First-principles data

Formula, Space group, Method, ΔE_mix vs. R3m LiInSe2 and R3m LiGaSe2 [meV/atom]
Li2InGaSe4, No. 6, MACE-MPA-0+D3(BJ) (machine-learned potential), 0.727